orthorhombic Ge3Si2C3 in Fmm2, #42 by OFR2 -> formation energy 0.3 eV per atom
rhombohedral H6VO3F3 in R3m, #160 by DFT-HSE06 (remark: doubtful: it includes the strain energy of another functional's geometry) -> formation energy -1.8 eV per atom
Ru2CoPt4Cu in P4/mmm by DFT-r2SCAN (remark: doubtful) -> formation energy 0.0 eV per atom
orthorhombic Co3Ni5 in Pmm2, #25 by optB88-vdW (remark: doubtful: it includes the strain energy of another functional's geometry) -> formation energy 0.0 eV per atom
orthorhombic YWO4 in Cmmm, #65 by DFT-PBEsol -> formation energy -2.7 eV per atom
orthorhombic Pt5Al6 in Immm, #71 by PET-OMat-S (machine-learned potential) -> formation energy -0.9 eV per atom
tetragonal YGe2 in I4_1/amd, #141 by PET-OMat-S (machine-learned potential) -> formation energy -0.5 eV per atom
monoclinic AsS2 in P2_1, #4 by HSE06+D3(BJ) (remark: doubtful: it includes the strain energy of another functional's geometry) -> formation energy -0.2 eV per atom